Computed values

C11H18N4S3 (P21) by r2SCAN+rVV10 -> average electron effective mass 3.50 mₑ
La2RhIrAs2O2 (P-4m2) by r²SCAN -> cell volume per atom 18.2 Å3/atom